Calculated properties

Sr2BN2I (P63/mmc) | r2SCAN+rVV10 | energy of formation -1.51 eV per atom
Ba4CdZnP4 (P21) | a fit to the RPA's screening (on r2SCAN's bands) | inverse range of the screening 1.19 Å⁻¹
Li7N2F (#164), start: r²SCAN | G0W0@r2SCAN | least direct gap by G0W0 from r2SCAN 4.05 eV | excess of the least direct gap over the band gap by G0W0 from r2SCAN 0.69 eV
Ca(BH4)2 (Cm) | r²SCAN | energy of formation -0.38 eV per atom